| Compound | Space group | Case | Theory | Remark | Result |
|---|---|---|---|---|---|
| amorphous Al₂O₃ sandwiched between two Pt(111) electrodes | - | O atom (bonded to 5 Al at 1.97 to 2.13 Å; 4.7 Å into the amorphous Al2O3 from the electrode's outer plane) in a stack | r2SCAN ΔSCF | atoms' shifts narrowly missed their lab check; one small model of the interface; the shift's zero is unsure by a few tenths of an eV | O 1s binding energy shift relative to the average in amorphous Al₂O₃ at 3 to 5.5 Å from the metal 0.27 eV |
| amorphous In-Ga-O with In:Ga = 1:2 | - | O atom (neighbours Ga at 1.88 Å (which has 5 O), In at 2.06 Å (6 O), In at 2.17 Å (6 O); 3.12 Å from the defect) at an O vacancy (charge 0; the missing O was bonded to 3 Ga; nearest metals Ga at 1.5 Å, Ga at 1.5 Å, Ga at 2.4 Å, Ga at 3.0 Å and Ga at 3.0 Å) | r2SCAN with half a core hole | such values missed their lab check; a learned potential made the glass | chemical shift of the O K absorption edge onset vs. the same atom with the defect absent -0.61 eV; ΔE_centroid (O K-edge XAS, relative to the same atom without the defect) 0.22 eV |
| HZO (HfZrO₄) | Pc | point defect C(O), polar orthorhombic phase, Hf and Zr in alternate (001) planes, charge +3, at a 4-fold site of O, C1 symmetry, local vibrational mode: the highest of 2 | PBEsol at r2SCAN's lattice | its lab check passed, but had no case like this | ν_harm 1042 cm^-1 |
| cubic molybdenum (Mo) | Im3̄m | cleavage along a (100) plane doped with V at Mo sites, 2.52 V per nm² or 1 per 4 primitive cells of the plane, neutral cell, cut between atomic planes 1.58 Å apart, with V on the relaxed surface after cleaving | r²SCAN | r2SCAN probably overstates the clean faces' magnetism | work function Φ (of the face with V) 3.68 eV |
| GaF₃(011̄2) at its fivefold site | - | reaction Ga(OH)2* + F* → Ga vacancy + GaF(OH)2(g) at a top Ga atom (originally bonded to 5 F), 2.01 nm² cell | rev-vdW-DF2//r2SCAN+rVV10 | not checked against measurements | E_des of the etch product 4.47 eV |
| zircon-type hafnium orthosilicate | - | point defect Ta(Si) | DD-RSH-CAM | a further charge may be stable; the carriers may be the host's own; a charge may not be stable; this method missed its lab check | lowest value of q among the stable charge states -5 e |
| cubic boron phosphide | - | point defect Mnᵢ | HSE06 | a lower state may be missing; a charge may not be stable; this method missed its lab check | maximum stable charge state, q_max 2 e |
| monoclinic ZrO2 | P21/c | Al on Zr's site next to N on O's site, charge +1, spin 1/2, on the O site with 3 Zr at a mean 2.09 Å, about C1 symmetry, nucleus: Zr with 7 O at 2.01 to 2.37 Å, 2.97 Å from the atom with the most spin | HSE06 | this charge is never the stable one | C_Q(⁹¹Zr) -39.0 MHz; η 0.30; atomic spin population (Voronoi partitioning) 0.005 electrons; s-orbital spin population in the atom's PAW sphere 0.001 electrons; integrated p spin density inside the atomic PAW sphere 0.001 electrons; d contribution to the site's PAW-sphere spin magnetisation 0.002 electrons |